First-principles data

isolated slab with 6 metal-atom layers built from bulk antipolar Pbca HfO₂ in the (100) orientation, Miller indices referred to a 10.0 × 5.2 × 5.0 Å cell, 2 HF adsorbed per 26 Å² surface cell on each side
functional: r²SCAN+rVV10
remark: the same calculation in HSE06 missed its lab check; sensitive to the arrangement of H; the k-mesh can miss a band edge
IP (bulk VBM, average of both sides): 8.11 eV

polar o-phase (Pca21) Hf₀.₅Zr₀.₅O₂ (101) film with 4 layers of metal ions and vacuum on both sides, polarization along the c axis, alternating Hf/Zr layers, per 37 Å² surface cell: 3 adsorbed H₂O per side, 1 H⁺ moved from the positive to the negative side
functional: one-shot HSE06 on r²SCAN+rVV10 orbitals and geometries
remark: not checked against measurements; sensitive to the arrangement of H; the k-mesh can miss a band edge
ionisation energy of the positively polarised face: 7.65 eV
ionisation energy I of the surface with negative bound charge: 6.53 eV
electron affinity χ of the positively poled surface: 1.89 eV
depth of the conduction band minimum below the vacuum level of the negative polar face: 0.77 eV
calculated energy gap (counting any surface states): 5.76 eV

isolated slab with 6 metal-atom layers built from bulk antipolar Pbca ZrO₂ in the (100) orientation, indices based on a 10.1 × 5.3 × 5.1 Å unit cell, 1×2 in-plane supercell, no adsorbates
functional: one-shot HSE06 on r²SCAN+rVV10 orbitals and geometries
remark: not checked against measurements; the k-mesh can miss a band edge
mean ionization potential (IP) of the top and bottom surfaces: 8.13 eV
electron affinity χ (two-surface average): 2.86 eV
calculated energy gap (counting any surface states): 5.27 eV